DFT results

Within r2SCAN+D3(BJ)-ATM, the neutral Sb vacancy (V_Sb) (5-fold site) in Sr2Pd4SnSb3 (P-4m2, No. 115) (30-atom supercell, referenced to the pure elements) is found to have a formation energy of 3.01 eV.

The neutral N vacancy (V_N) (site 6 of 6) in TaW3Mo2N6 (P3m1, No. 156) (48-atom supercell, referenced to the pure elements) was studied in HSE06 (remark: doubtful: it includes the strain energy of another functional's geometry), where its formation energy equals 1.08 eV.